Simulation summary

crystal  case  theory  remark  result
a-InGaZnO (In:Ga:Zn = 10:1:1)  In atom (bonded to 5 O at 2.05 to 2.26 Å), quenched, defect-free, sample ID 2  HSE06 on r²SCAN geometries  such values missed their lab check, which had only other elements; a learned potential made the glass  ¹¹⁵In nuclear quadrupole coupling constant (C_Q) -244 MHz
gas-phase reaction InEt2(hmds) → InEt2 + hmds  hmds: bis(trimethylsilyl)amido  ωB97M-V//PBE0-D3(BJ)  not checked against measurements  ΔH_diss(298 K) of the bond 359.7 kJ/mol; ΔG_r at 298 K and 1 bar 294 kJ/mol; ΔG_r at 500 K and 1 bar 247 kJ/mol; ΔG_r at 700 K and 1 bar 200 kJ/mol